## Zr3S4Se2 [P-3m1]
optB88-vdW results
remark: doubtful: the gap is so narrow that the bands may be crossed or inverted
calculated E_g: 0.1 eV

## 4H-silicon [P6_3/mmc]
DFT (PBEsol) results
calculated E_g: 0.4 eV
measured: Si (phase not stated): band gap 1.12 eV (indirect, intrinsic)

## AlGaIn2Sb4 [R3m]
LAK results
calculated E_g: 0.3 eV

## Al4PAs3 [P3m1], on the lattice of Ga4PAs3
DFT (PBE) results
calculated E_g: 1.6 eV